Task: estimate the r2SCAN result for a neutral Ga-on-La antisite (Ga_La) in Au2GaLaSi (P4/nmm) (40-atom supercell).
Answer: average nearest-neighbor outward relaxation at the defect site -0.008 Å and largest atomic shift in the host crystal 0.074 Å

Q: What does HSE06 give for Pb4Se3Te (P21/m)?
A: The volume per atom is 30.6 Å³/atom.

Q: What does r2SCAN give for a sheet of Hf2S3Te?
A: The ionization potential (IP) is 5.27 eV.

Q: What does r2SCAN give for S4SnZr (P2_1)?
A: The closest atom–atom distance is 2.475 Å.

Task: estimate the HSE06 result for Ca2MgRh3 (P6_3/mmc).
Answer: theoretical E_gap 0.00 eV

Q: What does PBEsol give for Hf3TiMo2C4N2 (C2) (remark: doubtful: the cell and its end members may not have kept one structure)?
A: The energy relative to the composition-weighted average of Hf2MoC2N and Ti2MoC2N in their Imm2 forms is 4.310 meV atom⁻¹.

Task: estimate the LDA result for the (100) surface of ZnAs2 (P43212) (8.0 Å film).
Answer: conduction band minimum below the vacuum level 4.60 eV

Task: estimate the HSE06 result for a thin (100)-oriented layer of AuTaW (ca. 8 Å thick, outermost gold exchanged for copper).
Answer: theoretical E_gap 0.00 eV

Task: estimate the r2SCAN result for the Ca3CuN2O(110) surface (P4/mmm) (7.4 Å thick layer).
Answer: theoretical E_gap 0.00 eV

Q: What does optB88-vdW give for the Au5Ta(10-10) surface (P-62m) (8.5 Å thick layer) (remark: doubtful: it includes the strain energy of another functional's geometry)?
A: The surface energy is 1.63 J/m².

Q: What does r2SCAN give for the GeSi5VW2(100) surface (Fmm2) (6.8 Å thick layer) (remark: doubtful)?
A: The surface energy is 2.16 J/m².

Q: What does PBEsol give for a neutral Te vacancy defect (Vac_Te) in AgAlSnTe4 (I-4) (35-atom supercell, referenced to the pure elements)?
A: The E_f is 1.54 eV.

Q: What does PBEsol give for Cu2O3Zn (Pmmn)?
A: The volume per atom is 10.2 Å³/atom.

Q: What does r2SCAN+D3(BJ)-ATM give for F6SrZn2 (P-31m)?
A: The E_form is -3.14 eV per atom.

Task: estimate the HISS result for a thin (100)-oriented layer of SnTi5 (ca. 8 Å thick, outermost titanium exchanged for hafnium).
Answer: theoretical E_gap 0.00 eV

Task: estimate the r2SCAN+D3(BJ)-ATM result for the (110) surface of Bi2Si2O7 (C2/m) (11.1 Å film).
Answer: surface energy 0.73 J/m²